* CaZn2Sb2 (space group P-3m1), +3% biaxial strain in the (0001) plane: PBE density of states within about 0.2 eV of the Fermi energy 0.065 states/eV per atom, energy difference ΔE with respect to the unstrained lattice 14.00 meV per atom, ⟨σ∥⟩ (tension positive) 2.467 GPa